First-principles data

At the r2SCAN meta-GGA level, ZnPtAsO6 [P-31c] shows a stiffness matrix element C11 of 342 GPa, a stiffness matrix element C12 of 166 GPa, a stiffness matrix element C13 of 93.6 GPa, a stiffness matrix element C33 of 179 GPa, a stiffness matrix element C44 of 49.6 GPa and a stiffness matrix element C15 of -18.3 GPa.

At the r2SCAN meta-GGA level, Er2Zn(SO4)2(TeO3)2 [P-1] shows a stiffness matrix element C45 of 4.3 GPa, a stiffness matrix element C46 of -3.0 GPa and a stiffness matrix element C56 of 7.3 GPa.

At the r2SCAN meta-GGA level, LiMgAuSn [F-43m] shows a stiffness matrix element C11 of 76.1 GPa, a stiffness matrix element C12 of 68.1 GPa and a stiffness matrix element C44 of 49.2 GPa.

At the r2SCAN meta-GGA level, Hf4NbZn3 [P4/mmm] (remark: elastically unstable) shows a stiffness matrix element C11 of 126 GPa, a stiffness matrix element C12 of 143 GPa, a stiffness matrix element C13 of 109 GPa, a stiffness matrix element C33 of 142 GPa, a stiffness matrix element C44 of 81.4 GPa and a stiffness matrix element C66 of 73.0 GPa.

According to r2SCAN meta-GGA, Y3AgSnS7 [P63] has a stiffness matrix element C11 of 89.2 GPa, a stiffness matrix element C12 of 30.4 GPa, a stiffness matrix element C13 of 50.5 GPa, a stiffness matrix element C33 of 86.5 GPa and a stiffness matrix element C44 of 29.1 GPa.

According to r2SCAN meta-GGA, AgZn5Al6 [Cmmm] has a stiffness matrix element C44 of 15.0 GPa, a stiffness matrix element C55 of 15.1 GPa and a stiffness matrix element C66 of 19.0 GPa.

According to r2SCAN meta-GGA, Ba4PdAg2 [C2/m] has a stiffness matrix element C11 of 36.6 GPa, a stiffness matrix element C12 of 15.8 GPa, a stiffness matrix element C13 of 13.9 GPa, a stiffness matrix element C22 of 35.3 GPa, a stiffness matrix element C23 of 14.5 GPa and a stiffness matrix element C33 of 18.1 GPa.

At the r2SCAN meta-GGA level, CoNi2RhIr [P21/m] shows a stiffness matrix element C46 of 12.9 GPa.

According to r2SCAN meta-GGA, Au2AsP2 [C2/m] has a stiffness matrix element C46 of 2.9 GPa.

According to r2SCAN meta-GGA, Nb6RhSn [Pm-3] has a stiffness matrix element C11 of 314 GPa, a stiffness matrix element C12 of 124 GPa and a stiffness matrix element C44 of 61.1 GPa.

According to r²SCAN+rVV10, Ba5Se4S [Immm] has a stiffness matrix element C44 of 16.4 GPa, a stiffness matrix element C55 of 41.5 GPa and a stiffness matrix element C66 of 16.5 GPa.

At the r2SCAN meta-GGA level, BaTiNb2O8 [C2/m] shows a stiffness matrix element C46 of -7.6 GPa.

According to r2SCAN meta-GGA, Ca2Mg3Cu2Ga [Cm] has a stiffness matrix element C46 of 3.0 GPa.

According to r2SCAN meta-GGA, Zr2GaSn [P21/m] has a stiffness matrix element C44 of 114 GPa, a stiffness matrix element C55 of 52.9 GPa, a stiffness matrix element C66 of 50.1 GPa, a stiffness matrix element C15 of -24.7 GPa, a stiffness matrix element C25 of 14.5 GPa and a stiffness matrix element C35 of -6.2 GPa.

According to r2SCAN meta-GGA, Y4MgGa12 [Im-3m] has a stiffness matrix element C11 of 109 GPa, a stiffness matrix element C12 of 57.7 GPa and a stiffness matrix element C44 of 44.5 GPa.

At the r2SCAN meta-GGA level, Li2La2Ge3 [Cmcm] shows a stiffness matrix element C44 of 35.7 GPa, a stiffness matrix element C55 of 61.9 GPa and a stiffness matrix element C66 of 49.9 GPa.

According to r2SCAN meta-GGA, Ca2Mg3Au2 [C2/m] has a stiffness matrix element C44 of 41.2 GPa, a stiffness matrix element C55 of 21.3 GPa, a stiffness matrix element C66 of 28.5 GPa, a stiffness matrix element C15 of -0.4 GPa, a stiffness matrix element C25 of 1.6 GPa and a stiffness matrix element C35 of 7.2 GPa.

At the r²SCAN+rVV10 level, CuHg2GaSe4 [I-4] shows a stiffness matrix element C11 of 79.3 GPa, a stiffness matrix element C12 of 55.1 GPa, a stiffness matrix element C13 of 53.8 GPa, a stiffness matrix element C33 of 73.6 GPa, a stiffness matrix element C44 of 28.5 GPa and a stiffness matrix element C66 of 29.2 GPa.

At the r2SCAN meta-GGA level, AuScO3 [Cmmm] shows a stiffness matrix element C11 of 191 GPa, a stiffness matrix element C12 of 137 GPa, a stiffness matrix element C13 of 78.7 GPa, a stiffness matrix element C22 of 277 GPa, a stiffness matrix element C23 of 122 GPa and a stiffness matrix element C33 of 338 GPa.

According to r2SCAN meta-GGA, ScAgGa2 [Pnma] has a stiffness matrix element C44 of 66.4 GPa, a stiffness matrix element C55 of 53.2 GPa and a stiffness matrix element C66 of 67.3 GPa.

At the r2SCAN meta-GGA level, BaB2Se6 [Cmce] shows a stiffness matrix element C44 of 3.8 GPa, a stiffness matrix element C55 of 6.1 GPa and a stiffness matrix element C66 of 35.4 GPa.

At the r2SCAN meta-GGA level, La3Ag2Al7 [R-3m] shows a stiffness matrix element C11 of 141 GPa, a stiffness matrix element C12 of 40.5 GPa, a stiffness matrix element C13 of 51.9 GPa, a stiffness matrix element C33 of 146 GPa, a stiffness matrix element C44 of 55.5 GPa and a stiffness matrix element C14 of -6.5 GPa.

According to r2SCAN meta-GGA, MnRhPtAl [I-4m2] has a stiffness matrix element C11 of 294 GPa, a stiffness matrix element C12 of 125 GPa, a stiffness matrix element C13 of 172 GPa, a stiffness matrix element C33 of 258 GPa, a stiffness matrix element C44 of 113 GPa and a stiffness matrix element C66 of 107 GPa.

At the r2SCAN meta-GGA level, CaLa6In5 [Immm] shows a stiffness matrix element C44 of 30.0 GPa, a stiffness matrix element C55 of 2.3 GPa and a stiffness matrix element C66 of 33.9 GPa.

At the r2SCAN meta-GGA level, SrFePdAs2 [I-4m2] shows a stiffness matrix element C11 of 127 GPa, a stiffness matrix element C12 of 38.3 GPa, a stiffness matrix element C13 of 51.0 GPa, a stiffness matrix element C33 of 61.1 GPa, a stiffness matrix element C44 of 25.6 GPa and a stiffness matrix element C66 of 28.5 GPa.

According to r2SCAN meta-GGA, RuIrPd [P3m1] has a stiffness matrix element C11 of 529 GPa, a stiffness matrix element C12 of 193 GPa, a stiffness matrix element C13 of 159 GPa, a stiffness matrix element C33 of 484 GPa, a stiffness matrix element C44 of 83.4 GPa and a stiffness matrix element C14 of 6.2 GPa.

At the r2SCAN meta-GGA level, B1 TiC shows a stiffness matrix element C11 of 531 GPa, a stiffness matrix element C12 of 130 GPa and a stiffness matrix element C44 of 188 GPa. Experiment gives it a C11 of 514.5 GPa, a C12 of 113 GPa (cubic, single crystal, 298 K) and a C44 of 175 GPa (cubic, single crystal, 298 K).

According to r2SCAN meta-GGA, lanarkite-type Pb2O(SeO4) has a stiffness matrix element C46 of 4.5 GPa.

According to r2SCAN meta-GGA, ScZrAu6 [Pmm2] has a stiffness matrix element C11 of 235 GPa, a stiffness matrix element C12 of 104 GPa, a stiffness matrix element C13 of 99.6 GPa, a stiffness matrix element C22 of 185 GPa, a stiffness matrix element C23 of 131 GPa and a stiffness matrix element C33 of 242 GPa.

At the r²SCAN+rVV10 level, chalcopyrite ZnSiSb2 shows a stiffness matrix element C11 of 92.3 GPa, a stiffness matrix element C12 of 42.5 GPa, a stiffness matrix element C13 of 44.0 GPa, a stiffness matrix element C33 of 90.9 GPa, a stiffness matrix element C44 of 45.5 GPa and a stiffness matrix element C66 of 44.5 GPa.

According to r2SCAN meta-GGA, Ba3Zn2Ga4 [P-6m2] has a stiffness matrix element C11 of 73.4 GPa, a stiffness matrix element C12 of 31.0 GPa, a stiffness matrix element C13 of 18.3 GPa, a stiffness matrix element C33 of 68.5 GPa and a stiffness matrix element C44 of 15.7 GPa.

According to r2SCAN meta-GGA, CsCuRhF6 [Imma] has a stiffness matrix element C11 of 116 GPa, a stiffness matrix element C12 of 41.1 GPa, a stiffness matrix element C13 of 40.0 GPa, a stiffness matrix element C22 of 101 GPa, a stiffness matrix element C23 of 35.9 GPa and a stiffness matrix element C33 of 72.4 GPa.